Simulation summary

Task: estimate the r2SCAN result for ScLa2Y [I-4m2].
Answer: mean carrier speed at the Fermi energy 2.491 10⁵ m/s, direction-averaged Drude plasma frequency 3.293 eV, basal-plane Drude plasma energy ħω_p 3.452 eV, c-axis Drude plasma frequency 2.949 eV, direction-averaged ρλ 13.53 10⁻¹⁶ Ω m² and in-plane ρλ product 12.20 10⁻¹⁶ Ω m²

Task: estimate the HISS+SOC result for Ca2AuB [R3m] (on the lattice of Ca2IrB) (remark: doubtful).
Answer: mean carrier speed at the Fermi energy 5.317 10⁵ m/s

Q: What does r2SCAN+D3(BJ) give for selenium [C2/m] (pressurized to 4 GPa) (remark: doubtful)?
A: The mean carrier speed at the Fermi energy is 5.725 10⁵ m/s.

Q: What does rev-vdW-DF2 give for LaNi2Ga [R-3m] (at the lattice parameters of LaNi2Si)?
A: The mean carrier speed at the Fermi energy is 4.167 10⁵ m/s.

Q: What does PBEsol give for NiAuBi2 [P-3m1] (remark: doubtful)?
A: The mean carrier speed at the Fermi energy is 6.225 10⁵ m/s.

Task: estimate the HISS result for Pt2AgZn [P4/mmm] (at 6 GPa) (remark: doubtful).
Answer: mean carrier speed at the Fermi energy 12.81 10⁵ m/s

Q: What does OFR2 give for L12 Cu3Pt (remark: doubtful)?
A: The mean carrier speed at the Fermi energy is 5.126 10⁵ m/s.

Q: What does r2SCAN give for BeCu2 [I4/mmm] (remark: doubtful)?
A: The mean carrier speed at the Fermi energy is 10.24 10⁵ m/s.